First-principles data

Q: What does r2SCAN+rVV10 give for AgRb$_2$AsSe$_4$ (Fddd, #70)?
A: The shear modulus is 7 GPa and the Young's modulus E is 19 GPa.

Q: What does r2SCAN+U give for ordered Cs$_{0.5}$Na$_{0.5}$VSi$_2$O$_6$ (C2/m, #12)?
A: The shear modulus is 45 GPa and the Young's modulus E is 112 GPa.

Task: estimate the r2SCAN+rVV10 result for CdI (R$\bar{3}$m, #166).
Answer: shear modulus 8 GPa and Young's modulus E 20 GPa

Task: estimate the r²SCAN result for Ra6TmAc(BO3)6 (R-3).
Answer: shear modulus 31 GPa and Young's modulus E 79 GPa

Q: What does r²SCAN give for ordered Hf$_{0.5}$Ti$_{2.5}$N$_2$ (C2/m, #12)?
A: The shear modulus is 126 GPa and the Young's modulus E is 315 GPa.

Q: What does GGA-PBEsol give for BeB$_2$S$_4$ (I$\bar{4}$, #82)?
A: The shear modulus is 75 GPa and the Young's modulus E is 178 GPa.

Task: estimate the r²SCAN result for GaBeNS (Pca2$_1$, #29).
Answer: shear modulus 90 GPa and Young's modulus E 221 GPa

Task: estimate the r²SCAN result for orthorhombic MgGeN$_2$.
Answer: shear modulus 92 GPa and Young's modulus E 232 GPa